DFT results

r2SCAN+rVV10 run on Si(100)-(2×1), with one Cl on each dimer atom, etch step Cl2(g) → Cl (held as an anion, near the surface but with no covalent bond to it) + Cl (on a further Si and a further Si), with the surface's Si-Si parted (the first reaction of Cl2 near the Si-Si back bond of (*Si)SiCl3; once the site has reacted with 2 Cl2; Ge in place of one of the site's Si neighbours), 1.18 nm² cell (remark: not checked against measurements; includes the strain of a crowded layer) finished: adsorption energy before reaction (negative if bound) = -0.19 eV, reaction energy referenced to the separated reactants = 0.42 eV
HSE06-D3(BJ)//r2SCAN+rVV10 run on (101) surface of α-cristobalite SiO2 with 4.9 Q³ silanols per nm², reaction O-SiH(NMe2)2* + NH2 → O-SiH(NMe2)(NMeCH2)* + NH3 (hydrogen abstraction by a radical; following O-H* + SiH(NMe2)3 → O-SiH(NMe2)2* + HNMe2; the grafted Si is bonded to one O of the surface), A_cell = 1.63 nm² (remark: not checked against measurements; no other adsorption site was searched) finished: reactant adsorption energy (negative if bound) = -0.23 eV